## triclinic Au<sub>3</sub>Ag<sub>2</sub>In<sub>2</sub> (P-1), (001) surface plane, 19.8 Å thick film
r²SCAN results
remark: doubtful
DOS within ~0.2 eV of E<sub>F</sub>: 0.335 states/eV per atom

## monoclinic Ga<sub>7</sub>Al<sub>3</sub> (C2/m), (100) surface plane, 7.4 Å thick film
r²SCAN results
DOS within ~0.2 eV of E<sub>F</sub>: 0.367 states/eV per atom

## trigonal Ta<sub>10</sub>Ge<sub>7</sub> (P-31m), (10-10) surface plane, 13.4 Å thick film
r²SCAN+rVV10+SOC results
DOS within ~0.2 eV of E<sub>F</sub>: 0.513 states/eV per atom

## orthorhombic Co<sub>6</sub>Al<sub>5</sub>Ge (Cmmm), (010) surface plane, 6.0 Å thick film
PBEsol results
DOS within ~0.2 eV of E<sub>F</sub>: 0.772 states/eV per atom
max. atomic spin moment m<sub>s</sub>: 0.000 Bohr magnetons

## Pd<sub>5</sub>Sn, slab cut parallel to the (110) plane, ~9 Å slab cut parallel to {111} of the cubic parent structure, with Ni occupying the outermost Pd sites
PBEsol results
DOS within ~0.2 eV of E<sub>F</sub>: 1.361 states/eV per atom
spin polarisation of the electronic states near the Fermi level: -58.76 %
max. atomic spin moment m<sub>s</sub>: 0.703 Bohr magnetons

## monoclinic Sc<sub>5</sub>MoN<sub>6</sub> (C2/m), (010) surface plane, 14.0 Å thick film
HSE12s results
DOS within ~0.2 eV of E<sub>F</sub>: 0.379 states/eV per atom

## tetragonal Ag<sub>8</sub>Sn (I4/mmm), (001) surface plane, 8.1 Å thick film
r²SCAN results
remark: doubtful
DOS within ~0.2 eV of E<sub>F</sub>: 0.212 states/eV per atom

## TaSn3S4Se4 (Pm), sheet, 1 layer
N12 results
remark: doubtful
DOS within ~0.2 eV of E<sub>F</sub>: 0.242 states/eV per atom

## tetragonal Zr<sub>4</sub>WZn<sub>3</sub> (P4/mmm), (110) surface plane, 7.1 Å thick film
HSE06 results
DOS within ~0.2 eV of E<sub>F</sub>: 0.833 states/eV per atom

## PtAuAg2 (P-6m2), (11-20) surface, 7.0 Å film
LDA results
DOS within ~0.2 eV of E<sub>F</sub>: 0.400 states/eV per atom

## monoclinic WTiSiGe<sub>3</sub> (C2), (100) surface plane, 8.4 Å thick film
PBEsol results
DOS within ~0.2 eV of E<sub>F</sub>: 0.520 states/eV per atom

## orthorhombic LaScC (Pmmn), (010) surface plane, 18.3 Å thick film
PBEsol results
DOS within ~0.2 eV of E<sub>F</sub>: 1.040 states/eV per atom